Calculated properties

- uncovered (110) surface of TiO2 with the rutile structure, ordered monolayer of the carboxylic acid C19H38O2 (R-COOH → RCOO* + H*, R = octadecyl, H* on a surface anion), 3.49 molecules/nm², 2 per cell: r2SCAN+rVV10 on rev-vdW-DF2 geometries (remark: this kind of calculation missed its lab check; sensitive to the slab's thickness; such changes were mostly too negative) work function change upon coating (vacuum level shift, no band bending) -1.32 eV
- (001) face of bare monoclinic ZrO2, ordered monolayer of the carboxylic acid C7H6O2 (R-COOH → RCOO* + H*, R = phenyl, H* on a surface anion), 2.48 molecules/nm², 2 per cell: r2SCAN+rVV10 on rev-vdW-DF2 geometries (remark: this kind of calculation missed its lab check; such changes were mostly too negative; the surface may rebuild to a lower form; includes a rearrangement of the surface) work function change upon coating (vacuum level shift, no band bending) -1.82 eV
- bare Ta(110), ordered monolayer of the thiol C12H10S (R-SH → RS* + ½ H2, R = biphenyl-4-yl), 5.21 molecules per nm², 2 per cell: r2SCAN+rVV10 on rev-vdW-DF2 geometries (remark: this kind of calculation missed its lab check; such changes were mostly too negative) coating-induced work function change -2.30 eV
- bare (100) surface of TiN, ordered monolayer of the thiol C12H23F3S (R-SH → RS* + ½ H2, R = 12,12,12-trifluorododecyl), 4.48 molecules/nm², 2 per cell: rev-vdW-DF2 (remark: this kind of calculation missed its lab check; such changes were mostly too negative) coating-induced work function change 2.75 eV
- bare (110) surface of RuAl, ordered monolayer of the alcohol C8H18O (R-OH → RO* + ½ H2, R = octyl), 5.32 molecules/nm², 2 per cell: r2SCAN+rVV10 on rev-vdW-DF2 geometries (remark: this kind of calculation missed its lab check; r2SCAN+rVV10's magnetism here may be an artefact; such changes were mostly too negative) coating-induced work function change -2.22 eV
- bare Ni(111), ordered monolayer of the phosphonic acid C8H19O3P (R-PO(OH)2 → RPO3* + H2, R = octyl), 3.85 molecules per nm², 1 per cell: rev-vdW-DF2 (remark: this kind of calculation missed its lab check; such changes were mostly too negative) coating-induced work function change -0.72 eV
- bare Pt(111), ordered monolayer of the carboxylic acid C12H24O2 (R-COOH → RCOO* + ½ H2, R = undecyl), 4.28 molecules per nm², 2 per cell: optB88-vdW on rev-vdW-DF2 geometries (remark: this kind of calculation missed its lab check; such changes were mostly too negative; noisy by about 0.05 eV) coating-induced work function change -1.96 eV
- clean Ir(111) single-crystal surface, ordered monolayer of the amine C4H11N (R-NH2 → RNH2*, R = butyl), 3.93 molecules/nm², 1 per cell: optB88-vdW on rev-vdW-DF2 geometries (remark: this kind of calculation missed its lab check; such changes were mostly too negative; noisy by about 0.05 eV) coating-induced work function change -3.08 eV
- bare GaN(10-10), ordered monolayer of the thiol C12H10S (R-SH → RS* + H*, R = biphenyl-4-yl, H* on a surface anion), 3.04 molecules per nm², 1 per cell: rev-vdW-DF2 (remark: this kind of calculation missed its lab check; such changes were mostly too negative) work function change upon coating (vacuum level shift, no band bending) -0.71 eV
- unpassivated (10-10) face of wurtzite ZnO, ordered monolayer of the carboxylic acid C12H24O2 (R-COOH → RCOO* + H*, R = undecyl, H* on a surface anion), 4.47 molecules/nm², 3 per cell: rev-vdW-DF2 (remark: this kind of calculation missed its lab check; such changes were mostly too negative) work function change upon coating (vacuum level shift, no band bending) -0.60 eV